amorphous In-Ga-Zn oxide (In:Ga:Zn = 3:2:1), O atom (bonded to 2 In and 2 Zn; 2.62 Å from the defect) at an O vacancy holding one H (charge -1; as H on metal; the missing O was bonded to 1 In, 2 Ga and 1 Zn; nearest metals Ga at 1.8 Å, In at 1.9 Å, Ga at 2.3 Å, Zn at 2.3 Å and Ga at 3.5 Å)
functional: r²SCAN
remark: not checked against measurements; a learned potential made the glass; metals trap two of the electrons, and in HSE06 such forms are almost never as stable as charge +1; without the cell's charged background, about 0.2 eV higher per unit of positive charge; with the core hole its sign may differ
ΔEB(O 1s, initial state) with respect to the pristine-film O average: -0.62 eV
initial-state O 1s core-level shift (CLS) from the same atom's binding energy in the pristine structure: -0.19 eV

substitutionally H-doped Zn2SnO4 (P4122) (3.12% of O sites, 1.5×10²¹ cm⁻³), ordered neutral dopants, site coordinated by 3 Zn + 1 Sn, undoped-host r2SCAN lattice, point symmetry 1, no SOC
functional: r²SCAN
remark: the same calculation in HSE06 missed its lab check
optical effective mass of electrons m*_opt: 0.570 m_e
unscreened free-carrier plasma energy: 1.93 eV

the gas-phase dissociative electron attachment e⁻ + AlMe2(NEt2) → AlMe2⁻ + NEt2
functional: CCSD(T)//ωB97X-D3(BJ)
remark: not checked against measurements
0 K thermochemical threshold energy: 3.14 eV

Pca2₁ HfO2 with 6.25% Sc on cation sites, compensated by vacancies on 1.56% of O sites, (001) film with εxx = εyy = +3% in the film plane, one Hf30Sc2O63 SQS supercell, homogeneous reversal via space group Pbcm, O atoms traversing the cation planes
functional: r2SCAN+rVV10
remark: this method missed its lab check; real films switch at far lower fields
theoretical intrinsic coercivity from the steepest slope of the polarization-reversal path, forward: 17.1 MV/cm
Ec (intrinsic, max. path slope, backward): 16.9 MV/cm

Al(iPr-amd)I2 adsorbed on Al-terminated θ-CuAl2(001), iPr-amd: N,N'-diisopropylacetamidinate
functional: rev-vdW-DF2
remark: this method missed its lab check on binding energies; some starts fell apart, so it may be short-lived
Gibbs free energy change on adsorption (harmonic) at 200 °C and 10 Pa: 0.30 eV

As dangling bond (backed by two Ga and one Al) with S in place of the As near the interface of Al2O3 on As-terminated GaAs(001), 1.0 Å inside GaAs from interface 2, where its bottom As-terminated (001) surface meets Al2O3
functional: TASK
remark: one site in one model; one charge is only metastable; the carrier is trapped on other atoms nearby; the same calculation in HSE06 missed its lab check
thermodynamic charge transition level ε(+2/+1) referenced to the GaAs valence band maximum: -0.41 eV
thermodynamic charge transition level ε(+1/0) referenced to the GaAs valence band maximum: -0.07 eV

clean Si(001)-2×1, band of the wag of SiH2 bonded to Cl and Ge (one mode per cell) at the reacting site after the step SiH3Cl(g) → SiH2Cl* + H* (at neighbouring atoms of two dimers in one row (bare Si and bare Ge)), 2.4 nm² cell
functional: r2SCAN+rVV10
remark: the product may have lower forms
ω_harm: 788 cm-1
harmonic frequency of the deuterated isotopologue (D replacing H): 592 cm-1

gas-phase NbCl5⁺ production via e⁻ + NbCl5(NH3) → NbCl5⁺ + NH3 + 2e⁻
functional: CCSD(T)//ωB97X-D3(BJ)
remark: not checked against measurements
0 K thermochemical threshold energy: 11.33 eV

amorphous indium gallium zinc oxide with an atomic ratio of In:Ga:Zn = 3:1:1, In atom (bonded to 6 O; 2.81 Å from the defect) at interstitial H (charge -1; as a hydroxyl; nearest metals Ga at 2.4 Å, Zn at 2.5 Å, In at 2.6 Å, In at 2.8 Å and In at 2.9 Å)
functional: r²SCAN
remark: such values missed their lab check, which had only other elements; a learned potential made the glass; it may ionize in a larger cell; metals trap two of the electrons, and in HSE06 such forms are almost never as stable as charge +1; includes a lasting rearrangement of the glass
nuclear quadrupole interaction constant C_Q(¹¹⁵In): -210 MHz
electric field gradient asymmetry parameter: 0.67

the aqueous cleavage of the Hf-O bond of Hf(OH)3-OHf(OH)3 (a cluster model of HfO2) by H3PO4, 3 further explicit waters, etchant at 1 mol/L, an alternative to the lowest path found, a path on which the metal first binds the new group
functional: PBE0-D3(BJ)/SMD//B3LYP-D4
remark: this method missed its lab check; the metal has fewer neighbors than in many solids, so may react far more easily than its film; the metal may hold too few waters; ωB97M-V's barriers on metals are below measured ones; forms with a further bridge, which can be much lower, were left out
activation free energy at 25 °C (largest rise from the reactants or any earlier minimum): 61.5 kJ/mol

clean C54-TiSi2(001) slab, C atom (in C9H24N3Ti; bonded to 3 H and N; C-N 1.44 Å) of reacted Ti(NEtMe)4 (split into C9H24N3Ti (on Si and Ti) and C3H8N (on Ti)), adsorbed at an areal density of 0.64/nm²
functional: PBEsol ΔSCF on r2SCAN+rVV10 geometries
remark: not checked against measurements; the thin slab distorts; the surface is metastable, as it has a lower form; other products may be lower
core-level C 1s binding-energy shift (relative to C bonded to 3 H and N in gaseous Ti(NEtMe)4, a mean over 4 such atoms, after adding the adsorbate-free surface's work function): -1.14 eV

cubic silicon carbide (SiC) (F-43m, no. 216), under uniaxial compression along [100], all other stress components relaxed
functional: GGA-PBEsol
true compressive stress at 12% compression: 28.5 GPa
true compressive stress at 14% compression: 31.5 GPa
true compressive stress at 16% compression: 34.3 GPa
true compressive stress at 18% compression: 36.9 GPa
true compressive stress at 20% compression: 39.6 GPa
true compressive stress at 22% compression: 41.5 GPa